| formula | case | theory | remark | result |
|---|---|---|---|---|
| amorphous Si3N4 | Co substitutional on Si, mean over sites | HSE06 hybrid DFT | this method failed its lab check in oxides; a learned potential made the glass | effective correlation energy U (charge -2) 2.51 eV |
| amorphous GeO (atomic ratio Ge:O = 33.3:66.7) | C substitutional on O, mean over sites | HSE06 hybrid DFT | this method failed its lab check; a learned potential made the glass; only 1 of 6 sites gave a value | effective correlation energy U (charge +1) 2.12 eV; effective correlation energy U (charge -1) 1.47 eV |